{"compound": "wurtzite AlN", "system": "Ag(Al) center, charge 0, spin 1, about C1 symmetry, nucleus: N with 3 Al at 1.87 to 1.89 Å and 1 Ag at 2.17 Å, with the most spin", "method": "r2SCAN on HSE06 geometries", "remark": "in a test radical the isotropic part was over 25% off the all-electron value", "¹⁴N isotropic hyperfine coupling constant [MHz]": 15.7, "¹⁴N anisotropic hyperfine constant b (A∥ = a + 2b) [MHz]": 10.7}
{"compound": "substitutional F on the O site in amorphous In-Zn-O (In:Zn = 2:1)", "system": "at an O site originally bonded to In at 2.07 Å, In at 2.15 Å, In at 2.23 Å, In at 2.52 Å", "method": "DD-PBE0", "remark": "a learned potential made the glass; not checked against measurements; one site in one model", "Fermi level, counted upwards from the conduction band minimum, at which the ion takes two electrons and parts into a neutral O vacancy and a distant ion (charge +1) [eV]": 0.31}
{"compound": "β-Si3N4", "space_group": "P63/m", "system": "C on Si's site next to Mg on Si's site, charge -1, spin 1/2, about C1 symmetry, nucleus: Si with 4 N at 1.70 to 1.74 Å, 1.7 Å from the atom with the most spin", "method": "hybrid DFT (HSE06)", "atomic spin population (Voronoi partitioning) [electrons]": 0.008, "s-projected spin magnetization within the atom's PAW sphere [electrons]": -0.003, "spin-up minus spin-down p occupation in the atom's PAW sphere [electrons]": -0.004, "d-projected spin magnetization within the atom's PAW sphere [electrons]": 0.008}
{"compound": "clean monoclinic HfO2(-111) surface", "system": "O atom (in ClOS; bonded to S, and to Hf of the surface) of reacted SOCl2 (split into ClOS (on Hf and O) and Cl (on Hf)), coverage 0.76 per nm²", "method": "r2SCAN ΔSCF on r2SCAN+rVV10 geometries", "remark": "its lab check passed, but had no case like this; other products may be lower", "BE(O 1s) relative to E_vac of the surface prior to adsorption (single-line experimental calibration) [eV]": 537.83, "O 1s CLS relative to the substrate component [eV]": 2.35, "initial-state part of BE(O 1s) − BE(substrate O 1s) [eV]": 1.91, "O 1s core-level shift from the substrate line (final-state part only) [eV]": 0.44}